r²SCAN run on diamond cubic Si (Fd-3m), B on Si's site next to interstitial Na, charge 0, C3v symmetry, atom: the defect's Na, with 1 B and 9 Si as neighbours finished: largest principal self-force constant with all other atoms frozen = 9.87 eV/Å², on-site IFC (intermediate axis, other atoms fixed) = 9.82 eV/Å², lowest eigenvalue of the single-atom Hessian (all other atoms frozen) = 9.16 eV/Å²
r²SCAN run on monoclinic HfO2 (P21/c), In on Hf's site next to N on O's site, charge +1, at a 3-fold site of O, C1 symmetry, atom: the defect's N, with 1 O and 2 Hf as neighbours finished: largest principal self-force constant with all other atoms frozen = 29.8 eV/Å², on-site IFC (intermediate axis, other atoms fixed) = 17.6 eV/Å², lowest eigenvalue of the single-atom Hessian (all other atoms frozen) = 6.24 eV/Å²
r²SCAN run on α-quartz silica, B_Si-Na_i complex, charge 0, C1 symmetry, atom: the defect's B, with 4 O as neighbours finished: largest principal self-force constant with all other atoms frozen = 35.9 eV/Å², on-site IFC (intermediate axis, other atoms fixed) = 27.5 eV/Å², lowest eigenvalue of the single-atom Hessian (all other atoms frozen) = 22.3 eV/Å²
r²SCAN run on β-silicon nitride (P6_3/m, #176), P_Si-O_i complex, charge -1, Cs symmetry, atom: the defect's P, with 1 O and 3 N as neighbours finished: largest principal self-force constant with all other atoms frozen = 62.8 eV/Å², on-site IFC (intermediate axis, other atoms fixed) = 47.1 eV/Å², lowest eigenvalue of the single-atom Hessian (all other atoms frozen) = 40.5 eV/Å²
r²SCAN run on 4H-silicon carbide (P6_3mc, #186), Al_Si-H_i complex, 4H polytype, charge 0, Cs symmetry, atom: the defect's Al, with 1 H and 3 C as neighbours finished: largest principal self-force constant with all other atoms frozen = 27.0 eV/Å², on-site IFC (intermediate axis, other atoms fixed) = 24.9 eV/Å², lowest eigenvalue of the single-atom Hessian (all other atoms frozen) = 8.60 eV/Å²
r²SCAN run on alpha-Al2O3 (R-3c), C on Al's site next to interstitial O, charge -3, C1 symmetry, atom: the defect's C, with 2 O and 1 Al as neighbours finished: largest principal self-force constant with all other atoms frozen = 82.1 eV/Å², on-site IFC (intermediate axis, other atoms fixed) = 70.8 eV/Å², lowest eigenvalue of the single-atom Hessian (all other atoms frozen) = 13.6 eV/Å²